With r²SCAN, we obtain for the (11-20) HgZnSeTe surface (space group #156) (8.5 Å slab) a computed smallest direct gap of 1.524 eV.